formula  symmetry  system  functional  result
W  Im$\bar{3}$m  foreign Mn atom on the (110) crystal face, unreconstructed, with the step along [1-11], on the vicinal (5 4 -1) surface with terraces 11.6 Å wide, one Mn per 8.2 Å of step, with Mn in place of a top-layer W atom in the terrace's middle  GGA-PBEsol  height relative to the unrelaxed terrace -0.18 angstrom; shortest manganese-tungsten distance 2.60 angstrom
TiN  Fm$\bar{3}$m  adsorbed O* on the (100) facet, unreconstructed, with the step along [010], on the vicinal (501) surface with terraces 10.5 Å wide, one O per 8.4 Å of step, with O in the terrace's middle, bonded to 1 Ti of the terrace  GGA-PBEsol  height relative to the unrelaxed terrace 2.16 angstrom; shortest oxygen-titanium distance 1.66 angstrom
Pt  Fm$\bar{3}$m  foreign Fe atom on the (111) crystal face, unreconstructed, with the B step (close-packed, with a triangular microfacet), on the vicinal (332) surface with terraces 12.8 Å wide, one Fe per 8.3 Å of step, with Fe in place of a top-layer Pt atom in the terrace's middle  GGA-PBEsol  height relative to the unrelaxed terrace -0.14 angstrom; shortest iron-platinum distance 2.64 angstrom